DFT results

Compound	Space group	Functional	Remark	ΔE_mix vs. R-3m Bi4Te3 and R-3m Bi4Se3 [meV atom⁻¹]
monoclinic Bi4TeSe2	C2/m	PBE+D3	doubtful: it includes the strain energy of another functional's geometry	15.29